First-principles data

clean InP (110), reaction Zn(CH3)2(g) → ZnCH3* + CH3* (dissociative adsorption; ZnCH3 goes to the P atom and CH3 to the In atom) at two top atoms that face each other across a trough (bare In and bare P), 1.47 nm² slab cell / r²SCAN+rVV10 / Bader charge on the reacting In atom in the transition state 0.99 e / Bader charge on the reacting P atom in the transition state -0.96 e / Bader charge on the reacting Zn atom in the transition state 0.82 e / Bader charge on the reacting C atom in the transition state -0.53 e